Computed values

pristine β-Ga2O3(010), W atom (in F5W; bonded to 5 F, and to 2 O of the surface) of reacted WF6 (split into F5W (on Ga and O) and F (on Ga)), 0.73 nm⁻² coverage
functional: PBEsol ΔSCF on r2SCAN+rVV10 geometries
remark: not checked against measurements; the surface is metastable, as it has a lower form; other products may be lower; less sure, as electrons probably drifted into a level that the hole pulls down; less sure for a transition metal in a compound
W 4f7/2 core-level shift with respect to W bound to 6 F atoms in gaseous WF6: -2.85 eV